Calculations on orthorhombic Hf3Cu4Ge4 (space group Immm) with r2SCAN yield a nearest neighbours (Cu–Ge) of 2.37 Å and a nearest neighbours (Hf–Ge) of 2.77 Å.
Calculations on hexagonal ScCoSn (space group P-62m) with r2SCAN yield a nearest neighbours (Co–Sn) of 2.64 Å and a nearest neighbours (Sc–Co) of 2.82 Å.
With r2SCAN, we obtain for monoclinic SrCuAl (space group C2/m) a nearest neighbours (Cu–Al) of 2.44 Å and a nearest neighbours (Sr–Cu) of 2.97 Å.
With r2SCAN, we obtain for orthorhombic Ti11Ir4Zn9 (space group Cmmm) a nearest neighbours (Ti–Ir) of 2.51 Å, a nearest neighbours (Zn–Zn) of 2.66 Å, a nearest neighbours (Ir–Zn) of 2.71 Å and a nearest neighbours (Ti–Zn) of 2.71 Å.
With r2SCAN, we obtain for triclinic MgTaF6 (space group P-1) a nearest neighbours (Mg–F) of 1.98 Å and a nearest neighbours (Ta–F) of 1.98 Å.
With r²SCAN+U, we obtain for orthorhombic HfWO4 (space group Cmmm) a nearest neighbours (W–O) of 2.01 Å and a nearest neighbours (Hf–O) of 2.07 Å.
Calculations on tetragonal ZrNbMn2 (space group P4/mmm) with r2SCAN yield a nearest neighbours (Nb–Mn) of 2.88 Å and a nearest neighbours (Zr–Mn) of 2.88 Å.
Calculations on Sr4HfN4 (space group P-1) with r2SCAN yield a nearest neighbours (Hf–N) of 2.07 Å and a nearest neighbours (Sr–N) of 2.56 Å.
With r2SCAN, we obtain for tetragonal Sr2AgIn7 (space group P-4m2) a nearest neighbours (In–In) of 2.81 Å, a nearest neighbours (Ag–In) of 2.87 Å and a nearest neighbours (Sr–In) of 3.62 Å.
With r²SCAN+U+rVV10, we obtain for triclinic NbMoBr6Cl4 (space group P1) a nearest neighbours (Mo–Cl) of 2.27 Å, a nearest neighbours (Nb–Cl) of 2.31 Å, a nearest neighbours (Nb–Br) of 2.41 Å and a nearest neighbours (Mo–Br) of 2.43 Å.
Calculations on orthorhombic NaMgIn2Br5 (space group Cmc21) with r²SCAN+rVV10 yield a nearest neighbours (Mg–Br) of 2.70 Å, a nearest neighbours (Na–Br) of 2.74 Å and a nearest neighbours (In–Br) of 3.12 Å.
Calculations on RbPbIF2 (space group Cmcm) with r2SCAN yield a nearest neighbours (Pb–F) of 2.37 Å, a nearest neighbours (Rb–F) of 2.79 Å and a nearest neighbours (Rb–I) of 3.61 Å.
With r2SCAN, we obtain for cubic Ac4Cu3GaO12 (space group Im-3m) a nearest neighbours (Cu–O) of 1.96 Å, a nearest neighbours (Ga–O) of 1.96 Å and a nearest neighbours (Ac–O) of 2.78 Å.
With r2SCAN, we obtain for orthorhombic Ca3Mg2Ga (space group Cmmm) a nearest neighbours (Ca–Ga) of 3.13 Å and a nearest neighbours (Ca–Mg) of 3.27 Å.
With r2SCAN, we obtain for monoclinic MgRh2Zn6 (space group C2/m) a nearest neighbours (Zn–Zn) of 2.58 Å, a nearest neighbours (Rh–Zn) of 2.62 Å and a nearest neighbours (Mg–Rh) of 2.65 Å.
With r2SCAN, we obtain for Ti6ZnAs2 (space group P-62m) a nearest neighbours (Ti–Zn) of 2.48 Å and a nearest neighbours (Ti–As) of 2.61 Å.
With r²SCAN+rVV10, we obtain for Ca3YSc3Te8 (space group R-3m) a nearest neighbours (Sc–Te) of 2.95 Å, a nearest neighbours (Y–Te) of 3.08 Å and a nearest neighbours (Ca–Te) of 3.11 Å.
With r²SCAN+U, we obtain for trigonal TlBiMnF6 (space group P-31c) a nearest neighbours (Mn–F) of 2.13 Å, a nearest neighbours (Bi–F) of 2.28 Å and a nearest neighbours (Tl–F) of 2.81 Å.
Calculations on Cs2US3 (space group C2/m) with r²SCAN+rVV10 yield a nearest neighbours (U–S) of 2.74 Å and a nearest neighbours (Cs–S) of 3.26 Å.
With r2SCAN, we obtain for orthorhombic CuPdPtSe4 (space group Imma) a nearest neighbours (Cu–Se) of 2.38 Å, a nearest neighbours (Pt–Se) of 2.52 Å and a nearest neighbours (Pd–Se) of 2.53 Å.
With r²SCAN+U+rVV10, we obtain for monoclinic CsKCuCl4 (space group P21/m) a nearest neighbours (Cu–Cl) of 2.23 Å, a nearest neighbours (K–Cl) of 3.09 Å and a nearest neighbours (Cs–Cl) of 3.42 Å.
Calculations on monoclinic C12H16S2 (space group Pc) with r²SCAN+rVV10 yield a nearest neighbours (C–H) of 1.09 Å, a nearest neighbours (C–C) of 1.21 Å and a nearest neighbours (C–S) of 1.67 Å.
Calculations on triclinic Na7Fe3O8 (space group P-1) with r²SCAN+U yield a nearest neighbours (Fe–O) of 1.84 Å and a nearest neighbours (Na–O) of 2.23 Å.
Calculations on orthorhombic AmTaN3 (space group Pnma) with r2SCAN yield a nearest neighbours (Ta–N) of 2.05 Å and a nearest neighbours (Am–N) of 2.34 Å.
Calculations on PuBe4H12 (space group Im-3) with r2SCAN yield a nearest neighbours (Be–H) of 1.61 Å and a nearest neighbours (Pu–H) of 2.13 Å.
Calculations on orthorhombic NbNiCu (space group Imm2) with r2SCAN yield a nearest neighbours (Nb–Cu) of 2.59 Å and a nearest neighbours (Ni–Cu) of 2.59 Å.
With r2SCAN, we obtain for monoclinic BaAl2TeO6 (space group C2/c) a nearest neighbours (Al–O) of 1.74 Å, a nearest neighbours (Te–O) of 1.90 Å and a nearest neighbours (Ba–O) of 2.60 Å.
With r2SCAN, we obtain for monoclinic Ca2Co2As2N (space group C2/m) a nearest neighbours (Co–N) of 1.78 Å, a nearest neighbours (Co–As) of 2.35 Å and a nearest neighbours (Ca–N) of 2.56 Å.
With r2SCAN, we obtain for rhombohedral Ca2Au2Zn15 (space group R-3m) a nearest neighbours (Zn–Zn) of 2.56 Å, a nearest neighbours (Au–Zn) of 2.70 Å and a nearest neighbours (Ca–Au) of 3.01 Å.
Calculations on tetragonal Hf2Zn2Al (space group P4/mbm) with r2SCAN yield a nearest neighbours (Zn–Zn) of 2.42 Å, a nearest neighbours (Zn–Al) of 2.54 Å and a nearest neighbours (Hf–Zn) of 2.76 Å.
Calculations on tetragonal CaNiRhAs2 (space group P4/nmm) with r2SCAN yield a nearest neighbours (Ni–As) of 2.31 Å, a nearest neighbours (Rh–As) of 2.50 Å and a nearest neighbours (Ca–As) of 3.13 Å.
Calculations on hexagonal Ti3Nb (space group P63/mmc) with r2SCAN yield a nearest neighbours (Ti–Ti) of 2.91 Å and a nearest neighbours (Ti–Nb) of 2.92 Å.